{"compound": "bare Cu(100) vs. a-SiO2 (4.1 OH/nm²)", "system": "initial uptake of HfCl4 after the inhibitor aniline (100 Pa; a full layer wherever it stays), precursor at 10 Pa", "method": "transition-state theory on r2SCAN+rVV10 (no better than guessing on published processes)", "remark": "this method missed its lab check on sticking probabilities; first steps on ideal surfaces, not a film's selectivity; one patch of a glass that a learned potential made; the limits are for a further step that takes 1 s or no time; the slab has a lower form; this approach missed its lab check on selectivity; uptake on Cu(100) may be too high", "lower bound on the uptake rate on Cu(100) relative to that on SiO2 at 150 °C, as log10": -10.6, "lower bound on the uptake rate on Cu(100) relative to that on SiO2 at 250 °C, as log10": -11.6, "lower bound on the uptake rate on Cu(100) relative to that on SiO2 at 350 °C, as log10": -12.3, "upper estimate of log10 of the uptake rate on Cu(100) relative to SiO2 at 150 °C": -4.2, "upper estimate of log10 of the uptake rate on Cu(100) relative to SiO2 at 250 °C": -4.1, "upper estimate of log10 of the uptake rate on Cu(100) relative to SiO2 at 350 °C": -4.0}